Computed values

When a neutral La-site vacancy in orthorhombic La3Ni2O7 (space group Cmcm) (8g position, fractional coordinates 0.18, 0.24, 0.25, La-rich chemical potential) is calculated with r2SCAN+U, the unrelaxed formation energy is 11.99 eV and the change of net moment is -3 μB.
We ran r2SCAN+rVV10 on a neutral Mg vacancy in Ca2MgZnBi4 (space group I-4m2) (Mg-rich) and found that its unrelaxed formation energy is 1.60 eV.
We ran DFT-r2SCAN on a neutral La-site vacancy in La2Fe2O3S2 (space group I4/mmm) (La-rich growth conditions) and found that its unrelaxed formation energy is 11.75 eV.
When a neutral Bi-site vacancy in BiTa7O19 (space group P-6c2) (Bi-rich growth conditions) is calculated with DFT-r2SCAN, the unrelaxed formation energy is 9.14 eV and the change of net moment is 1 μB.
When a neutral O vacancy in Ba3W2O9 (space group R-3m) (site 9e at 0.5 0 0, O-rich) is calculated with DFT-r2SCAN, the unrelaxed formation energy is 6.07 eV and the change of net moment is 0.0 μB.
When a neutral Se vacancy in tetradymite-type Sb2Te2Se (space group R-3m) (Se-rich) is calculated with r2SCAN+rVV10, the unrelaxed formation energy is 2.16 eV and the change of net moment is 0.0 μB.
When a neutral Mn-site vacancy in ZrAl3-type MnPd3 (Mn-rich growth conditions) is calculated with DFT-r2SCAN, the unrelaxed formation energy is 2.76 eV and the change of net moment is 3.9 μB.
When a neutral In-site vacancy in ordered In0.875Al0.125As (space group F-43m) (lattice site 4a (0 0 0), μ_In at the In-rich limit) is calculated with r2SCAN+rVV10, the unrelaxed formation energy is 4.37 eV.
When a neutral Hf-site vacancy in orthorhombic-I HfO2 (Hf-rich growth conditions) is calculated with DFT-r2SCAN, the unrelaxed formation energy is 18.82 eV and the change of net moment is 2 μB.
We ran DFT-r2SCAN on a neutral Ag-site vacancy in Ag2HgGeS4 (space group I-42m) (Ag-rich growth conditions) and found that its unrelaxed formation energy is 1.12 eV.
We ran DFT-r2SCAN on a neutral O vacancy in Zn2Ti3O8 (space group P4332) (site 8c at 0.39 0.39 0.39, O-rich) and found that its unrelaxed formation energy is 5.76 eV and its change of net moment is 0.0 μB.
When a neutral Cu vacancy in Sr2Cu2ZnO2S2 (space group I4/mmm) (Cu-rich) is calculated with DFT-r2SCAN, the unrelaxed formation energy is -0.03 eV.
When a neutral Mg-site vacancy in ordered MgSe0.5S0.5 (space group R-3m) (Mg-rich growth conditions) is calculated with DFT-r2SCAN, the unrelaxed formation energy is 5.41 eV and the change of net moment is 0.0 μB.
We ran DFT-r2SCAN on a neutral In-site vacancy in CaCuIn2 (space group Cmcm) (In-rich growth conditions) and found that its unrelaxed formation energy is 1.73 eV and its change of net moment is 0.0 μB.
We ran DFT-r2SCAN on a neutral vanadium-site vacancy in Cu3V2O8 (space group P21/c) (V-rich growth conditions) and found that its unrelaxed formation energy is 14.73 eV and its change of net moment is 1 μB.
When a neutral Ir-site vacancy in Ba4Ir3O10 (space group Cmce) (lattice site 4a (0 0 0), μ_Ir at the Ir-rich limit) is calculated with DFT-r2SCAN, the unrelaxed formation energy is 3.22 eV and the change of net moment is 5 μB.